{"formula": "rhombohedral thorium nitride fluoride", "sg": "No. 166", "case": "(0001)-plane biaxial strain: +2.25%, cell clamped out of plane", "xc": "DFT-PBEsol", "remark": "without LO-TO splitting", "top optical phonon [cm-1]": 561}
{"formula": "monoclinic sodium bisulfide", "sg": "No. 11", "xc": "DFT (r2SCAN)", "lowest optical phonon at the zone centre (negative if imaginary) [cm⁻¹]": 83.92, "mean electronic relative permittivity": 3.115, "long-wavelength refractive index (mean over directions)": 1.765}
{"formula": "tetragonal Br₅Cs₂MoO", "sg": "No. 107", "case": "(001)-plane biaxial strain: +1.5%", "xc": "DFT (r2SCAN)", "net moment [μB/atom]": 0.11}
{"formula": "tetragonal La-Co-Al compound LaCoAl₆", "sg": "No. 123", "xc": "PET-OMAD-S (machine-learned potential)", "elastic constant C44 [GPa]": 54.66, "Poisson's ratio (Hill average)": 0.255, "longitudinal speed of sound in a polycrystal [km/s]": 6.018, "transverse speed of sound in a polycrystal [km/s]": 3.450, "elastic Debye temperature [K]": 433.9}